Computed values

According to r²SCAN, monoclinic MgCdScN (space group P2/c) (superlattice period 2 + 2) has an average bond length from Mg to its 3 closest atoms of 2.099 Å and an average bond length from Cd to its 3 closest atoms of 2.376 Å.